First-principles data

r²SCAN on r²SCAN+rVV10 geometries run on 2H-WS2:Cl (P63/mmc, [Cl] = 7.7×10²⁰ cm⁻³, 2.08% of S sites), bulk layered material, dopants in the neutral charge state, periodically repeated, pristine-host r2SCAN+rVV10 cell, 3m point symmetry at the dopant site, without SOC (remark: not checked against measurements; another form is close in energy, and other methods may prefer it) finished: energy of the conduction valley at 0.25 of the way from K to H relative to the band edge (undoped host) = 0.168 eV, change on doping in the energy of the conduction valley at 0.25 of the way from K to H relative to the band edge = 0.093 eV
r²SCAN on r²SCAN+rVV10 geometries run on 2H-WSe2:Zr (P63/mmc, [Zr] = 6.7×10²⁰ cm⁻³, 4.17% of W sites), layered bulk, neutral dopants in a periodic supercell, undoped r2SCAN+rVV10 lattice parameters, without SOC (remark: not checked against measurements) finished: energy of the conduction valley at 0.25 of the way from K to H relative to the band edge (undoped host) = 0.255 eV, change on doping in the energy of the conduction valley at 0.25 of the way from K to H relative to the band edge = 0.020 eV, depth of the valence valley at K below the valence band edge (undoped host) = 0.225 eV, change on doping in the depth of the valence valley at K below the valence band edge = -0.051 eV